DFT results

stannite-type CuInMn₂Se₄ (-0.75% biaxial strain in the (001) plane) was studied in AM05, where its maximum site-projected spin moment equals 4.127 Bohr magnetons.
Within HSE06, F₆InPV (P3) is found to have a maximum site-projected spin moment of 2.320 Bohr magnetons.